Simulation summary

When CoNiSn4 in R-3m is calculated with DFT-PBEsol, the density of states within about 0.2 eV of the Fermi level is 0.402 states/eV per atom, the shear modulus (Hill average) is 44.81 GPa, the Young's modulus (Hill average) is 117.2 GPa, the elastic constant C11 is 158.2 GPa, the elastic constant C12 is 71.71 GPa and the elastic constant C13 is 75.06 GPa.
When Zr3IrZnNiAl3 in P-6 is calculated with DFT-r2SCAN, the density of states within about 0.2 eV of the Fermi level is 0.365 states/eV per atom.